When an O atom (bonded to 1 In, 1 Ga and 2 Zn; 2.71 Å from the defect) at an O vacancy holding one H (charge -1; as H on metal; the missing O was bonded to 1 Ga and 2 Zn; nearest metals Ga at 1.8 Å, Zn at 2.1 Å, In at 2.5 Å, Zn at 3.0 Å and Zn at 3.4 Å) in amorphous InGaZnO4 is calculated with DFT-r2SCAN (remark: such values missed their lab check; a learned potential made the glass; metals trap two of the electrons, and in HSE06 such forms are almost never as stable as charge +1; includes a lasting rearrangement of the glass), the ¹⁷O C_Q is 1.93 MHz and the asymmetry η_Q of the quadrupole coupling tensor is 0.72.